Compound & Symmetry & Case & Method & Result \\
\hline
tetragonal Bi4CuCoO8 & P4cc, No. 103 & - & r2SCAN+U & volume 15.3 Å³ per atom \\
orthorhombic Li3AgO2 & Ibam, No. 72 & - & DFT-r2SCAN & volume 10.4 Å³ per atom \\
rhombohedral Cs2MnPdCl6 & R-3m, No. 166 & transition: Néel & r2SCAN linear response, mean field & mean-field Néel temperature by linear response 826 K \\
Cs5(N3)Se2 & I4/mcm & - & DFT-HSE06 & theoretical band gap 1.92 eV \\
tetragonal ThIrPtSi2 & P4/nmm, No. 129 & - & DFT-r2SCAN & bulk modulus 188 GPa \\
monoclinic Mn5O8 & C2/m, No. 12 & double counting: following, kelvin: 600 & PBEsol+DMFT at 600 K, paramagnetic & paramagnet's gap by DMFT 2.6 eV; paramagnet's largest lasting local moment along one axis by DMFT 4.8 μB; largest instantaneous local moment along one axis by DMFT 4.83 μB \\
cubic Mg2MnRh & Fm-3m, No. 225 & - & DFT-r2SCAN & formation energy -0.28 eV per atom \\
orthorhombic ScFeCo & Cmcm, No. 63 & - & DFT-PBE & density 6.31 g/cm³; energy above competing phases 10 meV/atom; cohesive energy 5.00 eV/atom; states at Fermi level 0.91 per eV per atom \\
rhombohedral Li4Fe3CrO8 & R-3m, No. 166 & - & r2SCAN+U & magnetic moment 0.75 μB per atom \\
rhombohedral Gd2Fe9Al8 & R-3m, No. 166 & - & DFT-r2SCAN & largest atomic moment 7.33 μB; magnetisation 0.16 T; size of the spin polarisation at Fermi level 6 %; lead of parallel spins over the best other order -66 meV per magnetic atom \\
monoclinic Ca2CrRuO6 & P2_1/c, No. 14 & - & DFT-r2SCAN & density 4.97 g/cm³; cohesive energy 5.47 eV/atom \\
orthorhombic BaSrMn3As4 & Imm2, No. 44 & - & DFT-r2SCAN & volume 23.5 Å³ per atom \\